{"formula": "ScTaNb2Re2", "sg": "Imm2", "xc": "PBE", "mean distance from Ta to its 6 nearest neighbours [Å]": 3.098}
{"formula": "InCu3O2", "sg": "R-3m", "case": "(0001) face, d_slab = 13.1 Å", "xc": "MACE-MPA-0 (machine-learned potential)", "surface energy [J/m2]": 0.06}
{"formula": "gamma-CuTi-type TiAg", "case": "(110) face, d_slab = 8.1 Å", "xc": "PBE", "work function [eV]": 3.95}
{"formula": "LaIrP", "sg": "I41md", "case": "point defect As_P, 1/10 substitution", "xc": "PBE", "density of states within about 0.4 eV of the Fermi level [states/eV per atom]": 0.603}
{"formula": "SnPtS4", "sg": "P2/m", "case": "free-standing 2D crystal, 3 ML", "xc": "PBE", "electron affinity [eV]": 4.91}
{"formula": "MoSTe", "sg": "P3m1", "case": "free-standing 2D crystal, 2 ML", "xc": "PBE+D3(BJ)", "remark": "doubtful", "electron affinity [eV]": 5.76}
{"formula": "Heusler VCo2Sn", "experimental value": "a = 5.98 Å (L2_1)", "xc": "PBE", "lattice constant a [Å]": 6.018, "density [g/cm³]": 8.761, "mean distance to the nearest neighbour [Å]": 2.606, "shortest distance between two atoms [Å]": 2.606}
{"formula": "Si", "case": "(110) face, 11.5 Å layer with hydrogen surface passivation", "xc": "optB88-vdW", "ionization energy [eV]": 4.94}